tungsten dibromide dioxide (WO2Br2) (space group Pmma), 2D sheet, layer count 2
functional: HSE06@PBE
CBM depth below vacuum: 5.66 eV